First-principles data

Within PBEsol0, LiAuH$_2$ in No. 166 (ε_[11$\bar{2}$0] = -2%, uniaxial) is found to have an energy relative to the unstrained cell of 0.702 meV/atom and a uniaxial stress, positive in tension of -1.129 GPa.
Within r²SCAN, Ga$_2$AlP$_2$N in No. 119 is found to have a density of 3.938 g/cm³, a mean distance to the nearest neighbour of 2.195 Å, a lattice constant a of 3.648 Å, a lattice constant c of 15.36 Å and a mean distance from the N site to its 4 nearest neighbours of 2.075 Å.